Simulation summary

* monoclinic HfO2, H_i–Mg_Hf center, lowest formation energy configuration for each q: DFT (r2SCAN) (remark: not checked against measurements) relaxation volume (charge -1, Fermi level at the valence band top) 1.9 Å³, relaxation volume (charge -1, Fermi level at the conduction band bottom) 1.0 Å³, slope of the formation energy with tensile biaxial strain in the (001) plane (charge -1, Fermi level at the valence band top) -26 meV/%, slope of the formation energy with tensile strain under uniaxial stress along [100] (charge -1, Fermi level at the valence band top) -67 meV/%
* 4H-SiC (P6_3mc), V_C–B_Si center, lowest formation energy configuration for each q: DFT (r2SCAN) (remark: not checked against measurements) relaxation volume (charge -1, Fermi level at the valence band top) -6.4 Å³, relaxation volume (charge -1, Fermi level at the conduction band bottom) -6.8 Å³, slope of the formation energy with tensile biaxial strain in the (001) plane (charge -1, Fermi level at the valence band top) 308 meV/%, slope of the formation energy with tensile strain under uniaxial stress along [100] (charge -1, Fermi level at the valence band top, minimum over orientations) 36 meV/%, slope of the formation energy with tensile strain under uniaxial stress along [100] (charge -1, Fermi level at the valence band top, maximum over orientations) 246 meV/%